First-principles data

compound & system & method & remark & 0 K thermochemical limit for the reaction [eV] \\
\hline
the gas-phase dissociative electron attachment e⁻ + CuCl(SMe2) → Cu(SMe2) + Cl⁻ & - & B2GP-PLYP-D3(BJ)//ωB97X-D3(BJ) & not checked against measurements & 1.48 \\
gas-phase dissociative ionization e⁻ + Ta(NtBu)(NEt2)3 → Ta(NEt2)3 + NtBu⁺ (rearranged) + 2 e⁻ & - & r2SCAN-D4//ωB97X-D3(BJ) & not checked against measurements & 12.09 \\
reaction SnCl3I(g) + e⁻ → SnCl3(g) + I⁻(g) & - & PBE0-D3(BJ)//ωB97X-D3(BJ) & not checked against measurements & -0.56 \\
gas-phase electron–HfH2F2 collision process yielding the HfH2F⁺ fragment ion, a neutral F atom and 2 free electrons & - & r2SCAN-D4//ωB97X-D3(BJ) & not checked against measurements & 14.75 \\
gas-phase dissociative ionization e⁻ + n-C6H14 → nBu⁺ (rearranged) + C2H5 + 2 e⁻ & parent molecule: hexane & PBE0-D3(BJ)//ωB97X-D3(BJ) & - & 10.62 \\
the gas-phase dissociative ionization e⁻ + SiF2(OSiH3) → SiF2 + SiH3O⁺ (rearranged) + 2 e⁻ & - & ωB97M-V//ωB97X-D3(BJ) & not checked against measurements & 9.53 \\
gas-phase dissociative ionization e⁻ + Ti(CF3)(OMe)3 → Ti(OMe)3 + CF3⁺ + 2 e⁻ & - & ωB97M-V//ωB97X-D3(BJ) & not checked against measurements & 11.49 \\
gas-phase dissociative ionization e⁻ + W(NtBu)2(NMe2)2 → W(NtBu)(NMe2)2 + NtBu⁺ (rearranged) + 2 e⁻ & - & B2GP-PLYP-D3(BJ)//ωB97X-D3(BJ) & not checked against measurements & 11.71 \\
gas-phase electron-impact dissociative ionization e + GeF2(NH2)2 → GeF2(NH2)⁺ + NH2 + 2e & - & PBE0-D3(BJ)//ωB97X-D3(BJ) & not checked against measurements & 12.20 \\
electron-impact fragmentation of InO(OH) gas into the cation In(OH)⁺ and the atomic anion O⁻ & - & r2SCAN-D4//ωB97X-D3(BJ) & not checked against measurements & 10.00 \\
gas-phase dissociative ionization e⁻ + Ru(CO)(PMe3) → Ru(CO) + PMe3⁺ + 2 e⁻ & - & r2SCAN-D4//ωB97X-D3(BJ) & not checked against measurements; a ground state's spin is unsure & 9.45 \\
the gas-phase ion-pair formation e⁻ + MoO2(Me-amd)2 → MoO2(Me-amd)⁺ + Me-amd⁻ + e⁻ & Me-amd: N,N'-dimethylacetamidinato & PBE0-D3(BJ)//ωB97X-D3(BJ) & not checked against measurements & 8.41 \\
gas-phase dissociative ionization e⁻ + Rh(acac)(C2H4) → Rh(C2H4) + acac⁺ (rearranged) + 2 e⁻ & acac: acetylacetonato & r2SCAN-D4//ωB97X-D3(BJ) & not checked against measurements & 12.05 \\
reaction Hf(NH2)2(g) + e⁻ → Hf(NH2)⁺(g) + NH2⁻(g) + e⁻ & - & B2GP-PLYP-D3(BJ)//ωB97X-D3(BJ) & not checked against measurements; the spin-orbit correction may lower a closed shell slightly too much & 10.10 \\
dissociative electron capture by ZnH(CF3) in the gas phase giving ZnH + CF3⁻ & - & CCSD(T)//ωB97X-D3(BJ) & not checked against measurements & 1.55 \\
gas-phase ion-pair formation e⁻ + BBr3(NCMe) → BBr3⁻ + MeCN⁺ + e⁻ & NCMe: acetonitrile & r2SCAN-D4//ωB97X-D3(BJ) & not checked against measurements & 11.13 \\